When BiI3-type vanadium(III) bromide is calculated with rev-vdW-DF2, the ρ is 4.571 g/cm^3, the avg. NN distance r_NN is 2.527 Å, the cell parameter a is 6.338 Å, the c lattice constant is 18.21 Å and the average distance from the V site to its 6 nearest neighbors is 2.528 Å. When it is measured, the density is 4.2 g/cm³ (293 K, pyknometry) and a = 6.4, c = 18.53 Å.
When GeO6Si2 (No. 21) is calculated with DFT (PBEsol), the volume per atom is 15 Å^3/atom.